{"compound": "ordered GeAl1.5Ga0.5O4", "space_group": "P1", "method": "r2SCAN", "average high-frequency dielectric constant": 3.204, "long-wavelength index of refraction (isotropic average)": 1.790}